Calculated properties

r²SCAN+rVV10 run on α-cristobalite SiO2(101) with 4.9 single silanols per nm², C atom (in C4H11OSi; bonded to 2 H, O and C) of the adsorbed product of the step O-H* + SiMe3(OEt) → O-SiMe2(OEt)* + CH4, coverage 0.61 per nm² (remark: the product may have lower forms) finished: shortest C-H bond distance = 1.09 Å, longest C–H bond length = 1.10 Å, C–O bond length = 1.45 Å, bond distance R(C–C) = 1.51 Å, height relative to the topmost heavy atom of the surface before adsorption = 2.2 Å